crystal & symmetry & method & reflectance at a wavelength of 450 nm [%] & reflectance at a wavelength of 550 nm [%] & reflectance at a wavelength of 633 nm [%] & reflectance at a wavelength of 650 nm [%] \\
\hline
La$_{4}$Pt$_{2}$Au intermetallic & I4$_{1}$/amd, tetragonal & r2SCAN meta-GGA & 40 & 58 & 64 & 66 \\